Ca substituting for Al at the (01-12) twin boundary in corundum Al2O3, q = -1, 1 solute atom per 0.98 nm² by r²SCAN (remark: not checked against measurements; no finite-size charge correction) => segregation energy from a substitutional site in bulk Al2O3 (negative if bound) (most stable site) -1.17 eV